Calculated properties

Q: What does DFT-r2SCAN give for cubic ordered W₀.₃₇₅Mo₀.₆₂₅ (space group Im3̄m, no. 229)?
A: The N(E) within ~0.4 eV of EF is 0.531 states/eV per atom.

Q: What does DFT-PBEsol give for Sn substituting for Ag in Ag3NO3Se (space group R3c) (1 in 12)?
A: The energy of substitution is -0.24 eV.

Task: estimate the r2SCAN+SOC result for a fluorine-for-sulfur substitution in hexagonal dihafnium sulfide (Hf₂S) (space group P6₃/mmc, no. 194) (1-in-8 replacement).
Answer: N(E) within ~0.4 eV of EF 0.525 states/eV per atom

Task: estimate the DFT-PBEsol result for a (110) slab of tetragonal Ni₄CoSc₅ (space group P4/mmm, no. 123) (film thickness 4.4 Å).
Answer: mean NN distance 2.455 angstrom, extent of the slab's atomic coordinates along the surface normal 2.361 angstrom and smallest interatomic separation 2.421 angstrom

Task: estimate the DFT-HSE06 result for a (110) slab of tetragonal Ir₅Ru (space group P4/mmm, no. 123) (film thickness 3.8 Å) (remark: doubtful: it includes the strain energy of another functional's geometry).
Answer: surface energy γ 3.41 J m⁻²

Q: What does r2SCAN+SOC give for the (11-20) surface of Ta2WN3 (space group P-6m2) (8.7 Å film) (remark: doubtful: it includes the strain energy of another functional's geometry)?
A: The surface energy γ is 2.61 J m⁻².

Q: What does MACE-MPA-0 (machine-learned potential) give for trigonal MnBaP₂S₈ (space group P3̄, no. 147)?
A: The volume is 22.1 Å³/atom.

Q: What does WC give for La4GaSn3 (space group Pmm2)?
A: The N(E) within ~0.4 eV of EF is 0.857 states/eV per atom.

Task: estimate the DFT-PBEsol result for a (110) slab of tetragonal AlZn (space group P4/mmm, no. 123) (film thickness 9.9 Å).
Answer: surface energy γ 1.07 J m⁻²

Q: What does DFT (LDA) give for a neutral Zr vacancy in ZrTi2NiSi4 (space group Pm) (32-atom cell, from the pure elements) (remark: doubtful: it includes the strain energy of another functional's geometry)?
A: The formation energy is 3.46 eV.

Q: What does r2SCAN+D3(BJ) give for a (112̄0) slab of trigonal IrCuK₂H₆ (space group P3̄m1, no. 164) (film thickness 11.3 Å)?
A: The surface energy γ is 0.49 J m⁻².

Q: What does SevenNet-l3i5 (machine-learned potential) give for cubic InSr₃O (space group Pm3̄m, no. 221)?
A: The bulk modulus is 38 GPa.

Q: What does DFT-PBEsol give for Cr3PdN (space group R-3m) (remark: not the ground state; doubtful)?
A: The unit cell dimension a is 5.353 angstrom and the lattice parameter c is 6.561 angstrom.

Task: estimate the DFT-HSE06 result for tetragonal NiTiHfSi₂ (space group I4̄m2, no. 119).
Answer: calculated E_LUMO − E_HOMO 0.000 eV

Task: estimate the r2SCAN+rVV10 result for a boron-for-silicon substitution in thortveitite-type indium disilicate (1-in-8 replacement).
Answer: energy of substitution 4.31 eV

Q: What does DFT-r2SCAN give for a platinum-for-tantalum substitution in C15 Cr₂Ta (1-in-8 replacement)?
A: The unit cell dimension a is 6.866 angstrom, the average bond length at the dopant site (16 nearest neighbors) is 2.862 angstrom and the change in average atomic volume is -1.170 %.

Q: What does rev-vdW-DF2 give for monoclinic ordered Bi₂Se₁.₂₅S₀.₂₅Te₁.₅ (space group Pm, no. 6)?
A: The volume is 31.5 Å³/atom.

Q: What does r2SCAN+SOC give for a selenium-for-sulfur substitution (site 1 of 4) in trigonal NbZrHf₂S₈ (space group P3̄m1, no. 164) (1-in-24 replacement)?
A: The N(E) within ~0.4 eV of EF is 0.217 states/eV per atom.

Q: What does SG4 give for a zinc-for-aluminum substitution in trigonal Al₂TiSr₃O₉ (space group P3̄m1, no. 164) (1-in-6 replacement)?
A: The N(E) within ~0.4 eV of EF is 0.612 states/eV per atom.

Task: estimate the DFT-r2SCAN result for a neutral aluminum-on-iridium antisite in tetragonal AlIr₂TaSr (space group I4̄m2, no. 119) (25-atom supercell, referenced to the pure elements).
Answer: formation energy 1.76 eV

Q: What does SevenNet-l3i5 (machine-learned potential) give for rhombohedral CrInO₂ (space group R3̄m, no. 166)?
A: The volume is 13.6 Å³/atom.

Task: estimate the DFT-r2SCAN result for a (010) slab of monoclinic Fe₂YLaCGe₂ (space group Cm, no. 8) (film thickness 8.0 Å) (remark: doubtful).
Answer: N(E) within ~0.2 eV of EF 0.461 states/eV per atom, spin polarisation in the vicinity of the Fermi level 2.77 % and maximum site-projected spin moment 2.143 μ_B

Q: What does DFT-PBEsol give for the (11-20) surface of InGa2AlO6 (space group R-3) (10.3 Å film)?
A: The surface energy γ is 1.29 J m⁻².

Task: estimate the r2SCAN+D3(BJ) result for the (10-10) surface of alpha-UO3 (space group P-3m1) (16.3 Å film) (remark: doubtful: it includes the strain energy of another functional's geometry).
Answer: surface energy γ 0.86 J m⁻²